compound; symmetry; system; theory; remark; result
Mo3SnS6Se2; P3m1, trigonal; neutral S monovacancy (site 6 of 6), 36 atoms per supercell; r2SCAN+rVV10; -; density of states within about 0.4 eV of the Fermi level 0.115 states/eV per atom
LaY4Ag; P4/mmm, tetragonal; substitutional Pd on the Ag site, 1 in every 4 substituted; r2SCAN; -; density of states within about 0.4 eV of the Fermi level 1.369 states/eV per atom
Y3PS2; C2/m, monoclinic; -; r2SCAN; -; density of states within about 0.4 eV of the Fermi level 0.352 states/eV per atom
Ti2Ru3Ga; P4/mmm, tetragonal; neutral Ga monovacancy, 24 atoms per supercell; r2SCAN+SOC; -; density of states within about 0.4 eV of the Fermi level 0.594 states/eV per atom
HfPd4Al3; R-3m, rhombohedral; -; BEEF-vdW; -; density of states within about 0.4 eV of the Fermi level 0.466 states/eV per atom
Ni3Si; Pm-3m; Ir substituting for Si, 1 in 8; r2SCAN+SOC; -; density of states within about 0.4 eV of the Fermi level 0.834 states/eV per atom
Nb2W2S7Te; P3m1, trigonal; neutral S antisite on the W site (site 2 of 2), 36 atoms per supercell; HSE06+D3(BJ); doubtful: the cells may differ in a second way, such as a distortion that only some of them made, so their differences needn't come from the stated change; density of states within about 0.4 eV of the Fermi level 0.290 states/eV per atom
CaZn2; P63/mmc, hexagonal; neutral Zn monovacancy (12-fold site), 36 atoms per supercell; PBEsol; -; density of states within about 0.4 eV of the Fermi level 0.474 states/eV per atom
Hf3Zr2VN6; P4mm; neutral N vacancy (site 4 of 6), 48-atom cell; PBEsol; "not the ground state; doubtful"; "density of states within about 0.4 eV of the Fermi level 0.402 states/eV per atom; spin polarisation near the Fermi level 13.59 %; net spin moment of the cell 1.992 μB; largest spin moment on one atom 1.308 μB"
Hf4CuZn3; P4/mmm, tetragonal; neutral Zn monovacancy (site 2 of 2), 32 atoms per supercell; r2SCAN+SOC; -; density of states within about 0.4 eV of the Fermi level 0.763 states/eV per atom
YCo3; C2/m, monoclinic; neutral N in an interstitial position, 36 atoms per supercell; PBEsol; -; "density of states within about 0.4 eV of the Fermi level 1.291 states/eV per atom; spin polarisation near the Fermi level -49.72 %; net spin moment of the cell 27.41 μB; largest spin moment on one atom 1.460 μB"
BaAu3Si; P21/m, monoclinic; -; HSE06; -; density of states within about 0.4 eV of the Fermi level 0.322 states/eV per atom
A15 Nb3Si; Pm-3n; Bi substituting for Si, 6.25% Bi; MS-B86bl; -; density of states within about 0.4 eV of the Fermi level 1.005 states/eV per atom
Sr2Au4AgSn3; P-4m2, tetragonal; -; PBEsol; -; density of states within about 0.4 eV of the Fermi level 0.392 states/eV per atom
La3FeAl3Si2; P31m, trigonal; neutral Al monovacancy, 27 atoms per supercell; BEEF-vdW; -; "density of states within about 0.4 eV of the Fermi level 0.681 states/eV per atom; spin polarisation near the Fermi level -24.47 %; net spin moment of the cell 2.941 μB; largest spin moment on one atom 1.413 μB"
Sr2PtNi3Ge4; C222, orthorhombic; substitutional Zn on the Ni site (4-fold site), 1 in every 9 substituted; AM05; -; density of states within about 0.4 eV of the Fermi level 0.540 states/eV per atom